Simulation summary

monoclinic Sr₃Ga₂P₄ (No. 15), Nd(Sr) center, Wyckoff position 4e at (0, 0.1, 0.25) by r2SCAN with HSE06 band edges => unpaired electrons outside 4f shells (charge +1) 0.00, unpaired electrons outside 4f shells (charge 0) 1
CuHg2GaSe4 (I-42m), (101) surface, ending in half a plane of Cu over Se by r2SCAN+rVV10 => surface energy 0.41 J/m²
CuAu-type In₀.₅Ga₀.₅P, Cr(Ga) center by r2SCAN with HSE06 band edges => zero phonon line (hole capture at charge -1) 0.96 eV, relaxation energy (hole capture at charge -1) 0.17 eV, mean phonon energy (hole capture at charge -1) 29 meV, lower bound on the Huang Rhys factor (hole capture at charge -1) 5.8, classical barrier to nonradiative capture (hole capture at charge -1) 0.95 eV, emission peak if radiative (hole capture at charge -1) 0.80 eV
orthorhombic LiVO(PO₄), (001) surface plane, terminated by a half layer of O over V, O, P, Li₂O₄, P, O, V and 4 O, from the bulk band edges by r2SCAN+U => electron affinity 3.97 eV
trigonal Rb₂ZrF₆(011̄1) (No. 164), terminated by 2 F over F, from the bulk band edges by HSE06 => ionization energy 10.44 eV
YCuO3 (Pbcm), (111) surface, ending in O over CuO2, from the bulk band edges by r2SCAN => electron affinity 5.14 eV
monoclinic C₈H₄ClN₂OTl(001) (No. 14), terminated by a half layer of H over Cl by r2SCAN+rVV10 => surface energy 0.13 J/m²
monoclinic Ga₂O₃, nearest-neighbor Liᵢ–S(O) pair by r2SCAN => metastable transition level above valence band (+4/+3) -0.44 eV, metastable transition level above valence band (+3/+2) 0.68 eV, metastable transition level above valence band (+2/+1) 0.10 eV
monoclinic ordered GeTe₀.₇₅S₀.₂₅(001) (No. 13), terminated by Ge over Ge and Te₃S by r2SCAN+rVV10 => surface energy 0.37 J/m²
monoclinic Mn₂Co₂Al₇ (No. 12), S in dilute solid solution by r2SCAN (remark: it replaces Al; with a chemical potential of -0.24 eV for the replaced atom) => heat of solution from its element -0.57 eV
hexagonal Y₃CuGeSe₇ (No. 173), Mg(Y) center by r2SCAN with HSE06 band edges (remark: further charges may be stable) => unpaired electrons (charge 0) 1, unpaired electrons (charge -1) 0.00
BaSrMnWO6 (F-43m), (111) surface, ending in half a plane of Mn over BaO3, from the bulk band edges by r2SCAN+U => ionization energy 3.17 eV